hybrid DFT (HSE06) run on scandium indium nitride (Sc2InN) (P63/mmc, #194), temperature: 750 (remark: without scattering by electrons; metallic, and in good metals electrons carry most of the heat; the lattice part leaves out scattering by electrons, so may be too high) finished: κ_L along the highest-κ_L direction (BTE, HSE06, 750 K) = 4.34 W m-1 K-1, mean lattice contribution to the thermal conductivity at 750 K with all elements monoisotopic (Boltzmann equation, HSE06) = 3.85 W m-1 K-1, lattice contribution to the a-axis thermal conductivity at 750 K (HSE06 + BTE) = 4.34 W m-1 K-1, lattice contribution to the thermal conductivity along b at 750 K (Boltzmann transport, HSE06 hybrid functional) = 4.34 W m-1 K-1, phonon thermal conductivity along c at 750 K from Boltzmann transport calculations with the HSE06 hybrid functional = 2.87 W m-1 K-1